First-principles data

## marcasite-type nickel diantimonide, (0 0 1) surface plane, 7.8 Å thick
DFT (PBE) results
work function Φ: 4.60 eV